DFT results

| formula | space group | case | method | remark | result | experiment |
|---|---|---|---|---|---|---|
| V₂W | Fd3̄m, No. 227 | Mn substitutional on vanadium (Mn_V), site fraction 1/16 | PBEsol | - | substitution energy -0.14 eV | - |
| MgZn5Se4Te2 | P31m | - | PBEsol | - | lowest optical phonon at the zone centre (negative if imaginary) 46.78 cm⁻¹ | - |
| Cu₃NiSe₃Te | R3m, No. 160 | - | revTPSS | doubtful: it includes the strain energy of another functional's geometry | energy of mixing from Cu3NiTe4 and Cu3NiSe4 in the P-43m structure -7.276 meV/atom | - |
| In3Ga3SeTe5 | Cm | - | r²SCAN+D3(BJ) | - | calculated widest gap near the Fermi level 1.171 eV; calculated gap between filled and empty levels 1.171 eV | - |
| Y2Pt6P | R-3m | (10-11) surface, 14.0 Å film | HISS | doubtful: it includes the strain energy of another functional's geometry | surface energy 1.43 J/m2 | - |
| BGa₂LaRu₂ | P4/mmm, No. 123 | Li substitutional on Ga (Li_Ga), site fraction 1/8 | MACE-MPA-0 (machine-learned potential) | - | substitution energy 1.22 eV | - |
| GePtZr | Pnma, No. 62 | - | mBEEF | doubtful: it includes the strain energy of another functional's geometry | energy of formation -1.14 eV/atom | - |
| La₃MgY₂ | P4/mmm, No. 123 | (110)-oriented surface, d_slab = 10.3 Å | PBEsol | - | surface energy 0.91 J/m2 | - |
| Cu2ZnSiS4 | Pmn21 | Pd substituting for Zn, 1 in 4 | PBEsol | - | calculated widest gap near the Fermi level 1.272 eV; calculated gap between filled and empty levels 0.000 eV | undoped Cu2ZnSiS4 (orthorhombic, wurtzite-derived, Pmn21): band gap 3.25 eV |
| C₃TiZr₂ | I4/mmm, No. 139 | neutral vacancy on the Ti sublattice (V_Ti), simulation box of 30 atoms | r²SCAN | - | mean outward shift of the defect site's first shell of neighbours 0.190 Å; largest shift of a host atom 0.194 Å | - |
| Fe₃Ir | R3̄m, No. 166 | Pt substitutional on Ir (Pt_Ir), site fraction 1/8 | r²SCAN | - | density of states within about 0.4 eV of the Fermi level 0.485 states/eV per atom; spin polarisation near the Fermi level -29.98 %; net spin moment of the cell 75.98 μB; largest spin moment on one atom 3.034 μB | - |
| BaMgPt2Al | I-4m2 | - | PET-OMAD-S (machine-learned potential) | - | volume 21.3 Å³/atom | - |
| Ir2CoGa4 | R-3m | - | WC | - | density of states within about 0.4 eV of the Fermi level 0.563 states/eV per atom | - |
| K2NiF4-type Ba₂O₄Zr | - | Ag substitutional on Zr (Ag_Zr), site fraction 1/5 | PET-OMat-S (machine-learned potential) | - | substitution energy 11.23 eV | - |
| Cl₂I₂Nb | Immm, No. 71 | neutral vacancy on the I sublattice (V_I) (site 2 of 2), simulation box of 40 atoms | LDA | doubtful: the moment doesn't fit the electron count, so bands are partly filled on this k-mesh | net spin moment of the cell 0.749 μB; largest spin moment on one atom 0.104 μB | - |
| Cr4InAlC2 | P-6m2 | (11-20) surface, 7.2 Å film | PBEsol | - | density of states within about 0.2 eV of the Fermi level 0.813 states/eV per atom; spin polarisation near the Fermi level 15.28 %; largest spin moment on one atom 1.964 μB | - |
| MgZrZn2 | P4/mmm | - | MACE-MPA-0 (machine-learned potential) | - | volume 17.8 Å³/atom | - |
| Ga2AlN3 | P-4m2 | neutral N vacancy (site 2 of 3), 48-atom cell, from the pure elements | PET-OMat-S+D3(BJ) (machine-learned potential) | - | defect formation energy 3.71 eV | - |
| NbO (niobium monoxide) | Pm3̄m, No. 221 | - | PBEsol+DMFT | - | largest lasting moment of a d shell in the paramagnet 0.099 μB; largest instantaneous moment of a d shell 1.580 μB | - |
| Ca₂Mn₃O₈ | C2/m, No. 12 | - | r²SCAN | not the ground state | energy of formation -2.53 eV/atom | - |
| β-magnesium molybdate | - | Ga substitutional on Mg (Ga_Mg) (site 2 of 2), 25% Ga substitution | HISS | doubtful: differences from other cells or methods may come from unequal k-meshes, smearings or other settings | largest spin moment on one atom 0.482 μB | - |
| AlCu₄Zn | C2/m, No. 12 | Ga substitutional on Zn (Ga_Zn), site fraction 1/6 | HSE06 | - | substitution energy -0.14 eV | - |
| Pt5PdTe6S6 | Cm | - | BEEF-vdW | doubtful: it includes the strain energy of another functional's geometry | energy of formation -0.26 eV/atom | - |
| Sr8ZnBi5 | I-4 | neutral H interstitial, 28-atom cell, from the pure elements | r²SCAN | - | defect formation energy -0.70 eV | - |